{"compound": "BiGeScTe4", "system": "nanosheet", "method": "GLLB-SC", "calculated electronic band gap [eV]": 1.57}
{"compound": "Janus PtSSe", "space_group": "No. 156", "system": "+2.4% biaxial strain parallel to (0001)", "method": "MS2", "calculated electronic band gap [eV]": 0.00}
{"compound": "Mo3S4Se4Sn", "space_group": "No. 25", "system": "-1.5% biaxial strain parallel to (010)", "method": "DFT-LDA", "calculated electronic band gap [eV]": 0.00}
{"compound": "Nb2SSe", "space_group": "No. 187", "method": "HSE03", "calculated electronic band gap [eV]": 0.00}